Computed values

tetragonal Nb4N3, applied [110]–[001] shear of +2.4% by PET-MAD-S 1.6 (machine-learned potential) → energy relative to the unstrained cell 0.599 meV/atom, shear stress 1.167 GPa
Sn5Ge3Si4 (P3m1, trigonal), -4.5% [1-100] uniaxial strain, lateral dimensions fixed by PET-OMat-S (machine-learned potential) → energy relative to the unstrained cell 16.55 meV/atom, uniaxial stress, positive in tension -4.279 GPa
K3Ta2NbSe9 (P4/mmm, tetragonal) by DFT (PBEsol) → density 5.518 g/cm³, mean distance to the nearest neighbour 2.729 Å, lattice constant a 5.048 Å, lattice constant c 15.15 Å, mean distance from the Se site to its 2 nearest neighbours 2.524 Å
Ti4Si3Ge (P2/m, monoclinic), +2.4% equibiaxial strain in (001) by DFT (PBEsol) → longest distance from Ge to its first shell of neighbours 3.021 Å, strain normal to the (001) plane -2.173 %
Ti8C5 (R-3m, rhombohedral), biaxially strained by -3.6% in the (0001) plane, cell otherwise fixed by DFT (PBE) → mean distance to the nearest neighbour 2.078 Å, shortest distance from C to its first shell of neighbours 2.072 Å, longest distance from C to its first shell of neighbours 2.114 Å
Sr2TiNbO6 (Fm-3m) by PET-MAD-S 1.6 (machine-learned potential) → volume 12.6 Å³ per atom
ScCu2InO4 (C2/m, monoclinic) by DFT (LDA) → lowest optical phonon at the zone centre (negative if imaginary) 61.36 cm⁻¹
FeSb (Cmcm, orthorhombic), -0.5% equibiaxial strain in (001) by DFT (PBEsol) → volume 16.7 Å³ per atom